Simulation summary

* cubic Al(111)/orthorhombic Cd2GeAs4(100): r2SCAN+rVV10 minimum interfacial distance 2.58 angstrom, interface dipole (ID) -0.692 eV
* orthorhombic K2Se3(010)/tetragonal Cu2ZnSnS4(100), coincidence cell 2: r2SCAN+rVV10 minimum interfacial distance 2.20 angstrom
* TaN(10-11) (P-6m2)/hexagonal Mg(0001): r2SCAN+rVV10 work of separation 2.56 J/m^2, minimum interfacial distance 2.45 angstrom, contact potential across the interface 0.472 eV
* trigonal GeO2(10-11)/TiO2(100) (P42/mnm) heterojunction: r2SCAN+rVV10 with HSE06 band edges valence band offset Ev(GeO2) − Ev(TiO2) -1.35 eV, conduction band offset Ec(GeO2) − Ec(TiO2) 0.708 eV